Simulation summary

## Ni3C (R-3c), Al substituting for Ni, 4.17% Al
AM05 results
DOS near E_F (about ±0.4 eV): 0.566 states/eV per atom

## Hg2SnCs2Te4 (C2/m), (010)-oriented surface, 9.4 Å thick film
sX-LDA results
E_vac − E_CBM: 3.05 eV

## Cr2Tl2BaO8 (R-3m), neutral interstitial Ba, 26-atom supercell
HSE06 hybrid DFT results
remark: doubtful
calculated widest gap in the density of states around E_F: 1.625 eV

## AlIr5Mg2B2 (P4/mbm)
HSE06 hybrid DFT results
DOS near E_F (about ±0.4 eV): 0.199 states/eV per atom

## SrCaCr2O8 (I-4m2), neutral Cr vacancy (site 1 of 2), 36-atom cell
r2SCAN+rVV10 results
total magnetization of the cell: 6 μ_B
max. atomic spin moment m_s: 1.402 μ_B

## NbTlNa2O4 (I-42m), (100)-oriented surface, 5.9 Å thick film
r2SCAN meta-GGA results
E_vac − E_CBM: 3.13 eV

## AuAg5La2Ca (Amm2)
HSE06 hybrid DFT results
DOS near E_F (about ±0.4 eV): 0.555 states/eV per atom
mixing energy relative to CaLa2Ag6 and CaLa2Au6 in the P6/mmm structure: -13.28 meV per atom

## RhLa4O7 (C2/m), neutral H interstitial, 36-atom supercell, referenced to the pure elements
optPBE-vdW results
remark: doubtful: it includes the strain energy of another functional's geometry
ΔE_f: -0.32 eV

## Cd6Fe (Cmcm)
mBEEF results
net magnetization: 0.35 μB per atom

## Al3PtW2 (R-3m)
r2SCAN meta-GGA results
DOS near E_F (about ±0.4 eV): 0.380 states/eV per atom
G_VRH: 131.1 GPa
Hill Young's modulus E_H: 325.7 GPa
elastic modulus C11: 364.4 GPa
elastic modulus C12: 113.3 GPa
elastic modulus C13: 116.8 GPa

## Sc2Ni3SnGe (Pm)
r2SCAN meta-GGA results
D_calc: 6.879 g/cm³
mean NN distance: 2.549 Å
length of lattice vector a: 7.439 Å
b: 4.248 Å
c lattice constant: 7.443 Å
conventional unit cell angle β: 110.2 °

## HBiSe2O6 (Cmc21), neutral O monovacancy (site 3 of 4), 60-atom supercell, referenced to the pure elements
HSE06+D3(BJ) results
remark: doubtful: it includes the strain energy of another functional's geometry
ΔE_f: 2.46 eV